Calculated properties

GGA-PBEsol run on SrCa5HfO8 (space group Immm) finished: longitudinal wave velocity of the polycrystalline aggregate = 6.650 km s⁻¹, polycrystalline transverse sound velocity = 3.937 km s⁻¹, Debye temperature derived from elastic moduli = 529.9 K
GFN1-xTB (tight binding) run on InAl2Ga3PAs5 (space group Cm) finished: longitudinal wave velocity of the polycrystalline aggregate = 4.439 km s⁻¹, polycrystalline transverse sound velocity = 2.375 km s⁻¹, Debye temperature derived from elastic moduli = 277.1 K
PET-OMat-S (machine-learned potential) run on K2MnH6 (space group Fm-3m) finished: longitudinal wave velocity of the polycrystalline aggregate = 3.881 km s⁻¹, polycrystalline transverse sound velocity = 2.120 km s⁻¹, Debye temperature derived from elastic moduli = 282.7 K
PET-OMat-S (machine-learned potential) run on AlGa5Si6P6 (space group Cm) finished: longitudinal wave velocity of the polycrystalline aggregate = 6.807 km s⁻¹, polycrystalline transverse sound velocity = 4.017 km s⁻¹, Debye temperature derived from elastic moduli = 482.3 K
GGA-PBEsol run on Sn3SiO8 (space group Immm) finished: longitudinal wave velocity of the polycrystalline aggregate = 7.132 km s⁻¹, polycrystalline transverse sound velocity = 3.763 km s⁻¹, Debye temperature derived from elastic moduli = 561.8 K
GGA-PBEsol run on TiCo5 (space group Cmmm) finished: longitudinal wave velocity of the polycrystalline aggregate = 6.459 km s⁻¹, polycrystalline transverse sound velocity = 3.478 km s⁻¹, Debye temperature derived from elastic moduli = 520.9 K
MACE-MPA-0+D3(BJ) (machine-learned potential) run on In3Ga3P2SbAs3 (space group P1) finished: longitudinal wave velocity of the polycrystalline aggregate = 4.375 km s⁻¹, polycrystalline transverse sound velocity = 2.269 km s⁻¹, Debye temperature derived from elastic moduli = 256.2 K
PET-OMAD-S (machine-learned potential) run on Ti3Ir (space group Fm-3m) finished: longitudinal wave velocity of the polycrystalline aggregate = 4.793 km s⁻¹, polycrystalline transverse sound velocity = 2.032 km s⁻¹, Debye temperature derived from elastic moduli = 277.3 K [experimental value: Ti3Ir (A15, Pm-3n): Debye temperature 238 K]
GGA-PBEsol run on Ta3Nb3Ga2N2 (space group Cm) finished: longitudinal wave velocity of the polycrystalline aggregate = 5.655 km s⁻¹, polycrystalline transverse sound velocity = 3.003 km s⁻¹, Debye temperature derived from elastic moduli = 413.0 K
GGA-PBEsol run on NbCo4Ag (space group F-43m) finished: longitudinal wave velocity of the polycrystalline aggregate = 5.878 km s⁻¹, polycrystalline transverse sound velocity = 3.120 km s⁻¹, Debye temperature derived from elastic moduli = 451.1 K
GGA-PBEsol run on RhCo (space group I41/amd) finished: longitudinal wave velocity of the polycrystalline aggregate = 5.901 km s⁻¹, polycrystalline transverse sound velocity = 3.305 km s⁻¹, Debye temperature derived from elastic moduli = 477.9 K
GGA-PBEsol run on AlIn2As3 (space group Cmc21) finished: longitudinal wave velocity of the polycrystalline aggregate = 4.451 km s⁻¹, polycrystalline transverse sound velocity = 2.420 km s⁻¹, Debye temperature derived from elastic moduli = 270.8 K
PET-OMat-S (machine-learned potential) run on TiFeCuAl (space group F-43m) finished: longitudinal wave velocity of the polycrystalline aggregate = 5.779 km s⁻¹, polycrystalline transverse sound velocity = 2.993 km s⁻¹, Debye temperature derived from elastic moduli = 423.3 K
GGA-PBEsol run on MoFe2Co2 (space group P-1) finished: longitudinal wave velocity of the polycrystalline aggregate = 6.118 km s⁻¹, polycrystalline transverse sound velocity = 3.016 km s⁻¹, Debye temperature derived from elastic moduli = 445.0 K
GFN1-xTB (tight binding) run on AlGa3PAs2Sb (space group P1) finished: longitudinal wave velocity of the polycrystalline aggregate = 4.648 km s⁻¹, polycrystalline transverse sound velocity = 2.493 km s⁻¹, Debye temperature derived from elastic moduli = 287.0 K
PET-OMat-S (machine-learned potential) run on Rb2AgRhCl6 (space group Fm-3m) finished: longitudinal wave velocity of the polycrystalline aggregate = 3.473 km s⁻¹, polycrystalline transverse sound velocity = 1.694 km s⁻¹, Debye temperature derived from elastic moduli = 190.4 K